Computed values

WMn [R-3m] by DFT-PBEsol (remark: not the ground state; doubtful: it includes the strain energy of another functional's geometry) -> energy relative to the Cmmm phase 256.1 meV atom⁻¹
orthorhombic AsTaO4 [Cmmm], initial structure: P-1 by MACE-MPA-0+D3(BJ) (machine-learned potential) -> energy relative to the Cmmm phase 0.00 meV atom⁻¹